A (100) slab of cubic ordered Mg0.75Cd0.25Te [P-43m] was studied in r²SCAN+rVV10, where its surface energy equals 0.60 J/m2.

A (20-23) slab of hexagonal ordered TbTe0.25S0.75 [P6_3/mmc] was studied in r²SCAN+rVV10, where its surface energy equals 1.18 J/m2.

A (201) slab of monoclinic thulium zirconium nitride (Tm4ZrN5) [C2/m] was studied in r2SCAN meta-GGA, where its surface energy equals 1.79 J/m2.

A (023) slab of triclinic intermetallic Fe13Sn2 [P-1] was studied in r2SCAN meta-GGA, where its surface energy equals 1.90 J/m2.

A (0001) slab of hexagonal ordered In0.25Ga0.75Se [P6_3mc] was studied in r2SCAN meta-GGA, where its surface energy equals 0.03 J/m2.

Within r²SCAN+rVV10, a (102) slab of tetragonal LiGaPo2 [I-42d] is found to have a surface energy of 0.38 J/m2.

A (014) slab of orthorhombic barium cadmium oxide (BaCdO2) [Pnma] was studied in r²SCAN+rVV10, where its surface energy equals 1.08 J/m2.

A (010) slab of monoclinic Ga2TeS2 [Cc] was studied in r²SCAN+rVV10, where its surface energy equals 0.47 J/m2.